DFT results

TaPb2ScO6 [P4/mmm, no. 123] / HSE06 / calculated lowest direct bandgap: 3.125 eV
Mg2Ge2Sb3P [C2] / PBEsol / electron effective mass m*: 0.07 m_e
Al4PbBaO8 [Pm, no. 6] / PBEsol / E_form: -2.84 eV atom⁻¹
Nb2WCo4Ag [Pmmm], +3% uniaxial strain along [100] / PET-OMat-S (machine-learned potential) / V/N: 13.9 Å3/atom
TiV6Mn2 [C2/m] / PBEsol / ΘD (elastic): 437.8 K
Ta2VMo5 [I4/mmm] / PBEsol (remark: without LO-TO splitting) / highest Γ-point phonon frequency: 295 cm⁻¹
CuAgSe2 [P21/c, no. 14] / WC / density of states within about 0.2 eV of the Fermi energy: 0.349 states/eV per atom
AlV5C2 [Immm, no. 71] / PBEsol / lowest zone-center optical phonon frequency (negative if imaginary): 174.0 cm⁻¹